According to PET-OMAD-S (machine-learned potential), Hf2ZnIn (space group P4/mmm) has a formation energy from the elements of -0.22 eV per atom.
According to r2SCAN+rVV10, MgNiO3 (space group Pnma) has a formation energy from the elements of -1.72 eV per atom.
At the PET-MAD-S 1.6 (machine-learned potential) level, VW3Rh8 (space group C2/m) shows a formation energy from the elements of -0.18 eV per atom.
According to DFT-LDA, Ga4NP2As (space group Cm) (remark: doubtful: it includes the strain energy of another functional's geometry) has a formation energy from the elements of -0.34 eV per atom.
According to WC, Cs2SeTeS (space group Cc) (remark: doubtful: it includes the strain energy of another functional's geometry) has a formation energy from the elements of -0.77 eV per atom.
At the r2SCAN meta-GGA level, La2Rh2Zn (space group C2/c) shows a formation energy from the elements of -0.73 eV per atom.
At the r2SCAN meta-GGA level, lithium azide (LiN3) (space group C2/m) shows a formation energy from the elements of -0.16 eV per atom. As measured, LiN3 (C2/m) has a formation enthalpy of 10.8 kJ/mol, or 0.028 eV/atom (298 K).
According to BEEF-vdW, Y6As5Bi (space group C2/m) (remark: doubtful: it includes the strain energy of another functional's geometry) has a formation energy from the elements of -1.39 eV per atom.
At the PET-OMAD-S (machine-learned potential) level, NbSn2Se3S3 (space group Cm) (remark: doubtful: it includes the strain energy of another functional's geometry) shows a formation energy from the elements of -0.53 eV per atom.
At the MACE-MPA-0 (machine-learned potential) level, Pt9Li2Ag (space group P-3m1) shows a formation energy from the elements of -0.24 eV per atom.
According to GGA-PBEsol, Mg4Zn3CdTe8 (space group C2) has a formation energy from the elements of -0.59 eV per atom.
At the GGA-PBEsol level, CdSiSb2 (space group I-42d) shows a formation energy from the elements of 0.09 eV per atom.
At the HSE06 hybrid DFT level, Ba2NiPtO6 (space group P3m1) (remark: doubtful: it includes the strain energy of another functional's geometry) shows a formation energy from the elements of -1.68 eV per atom.
According to PET-OMat-S (machine-learned potential), NbSiC2 (space group Pmn21) has a formation energy from the elements of 0.11 eV per atom.
At the r2SCAN+SOC level, Cu3Sn2Bi (space group P63/mmc) (remark: doubtful: it includes the strain energy of another functional's geometry) shows a formation energy from the elements of 0.09 eV per atom.
At the HSE06 hybrid DFT level, TlCdBr3 (space group Pnma) shows a formation energy from the elements of -1.04 eV per atom.
According to MS1, Ba2HgAs2 (space group Cmc21) (remark: doubtful: it includes the strain energy of another functional's geometry) has a formation energy from the elements of -1.02 eV per atom.
According to DFT-LDA, Ga2Se5 (space group C2/m) has a formation energy from the elements of -0.38 eV per atom.
At the DFT-LDA level, Bi2Sb4STe8 (space group Cm) (remark: doubtful: it includes the strain energy of another functional's geometry) shows a formation energy from the elements of -0.16 eV per atom.
At the MACE-MPA-0 (machine-learned potential) level, Nb2Sn3S7Se3 (space group Cm) (remark: doubtful: it includes the strain energy of another functional's geometry) shows a formation energy from the elements of -0.55 eV per atom.
According to HSE06 hybrid DFT, TaW4Mo4 (space group I4/mmm) (remark: doubtful: it includes the strain energy of another functional's geometry) has a formation energy from the elements of -0.08 eV per atom.
At the HSE06 hybrid DFT level, LaPdGa (space group P-6m2) shows a formation energy from the elements of -0.94 eV per atom.
At the GGA-PBEsol level, Ir6Sn2GeB6 (space group Fmmm) shows a formation energy from the elements of -0.12 eV per atom.
At the OFR2 level, HfFe4Ge6 (space group I-42m) (remark: doubtful: it includes the strain energy of another functional's geometry) shows a formation energy from the elements of -0.21 eV per atom.